[revPBE] Ni₄HfAs₂(001) slab [No. 136], d_slab = 5.6 Å: density of electronic states g(E) within roughly 0.2 eV on either side of the Fermi level = 0.938 states/eV per atom
[rev-vdW-DF2] Ge₇Si₅ [No. 156], Sb(Si) (site 4 of 5), substitution level 1/15 (remark: doubtful: it includes the strain energy of another functional's geometry): ΔE_sub = 0.86 eV